Compound, Case, Method, Bader charge of the reacting Ru atom at the transition state [e], Bader charge of the reacting C atom at the transition state [e], Bader charge of the reacting H atom at the transition state [e]
bare Ru(0001), "reaction Ru(EtCp)2 → C14H17Ru* + H* (by C-H scission; Ru(EtCp)2 = bis(ethylcyclopentadienyl)ruthenium) at a full inhibitor layer of (3-aminopropyl)triethoxysilane (bound by APTES → SiC9H22NO3* + ½ H2; 1.3 per nm²), less one molecule per cell,, 1.57 nm² cell", r²SCAN+rVV10, 0.10, -0.27, -0.03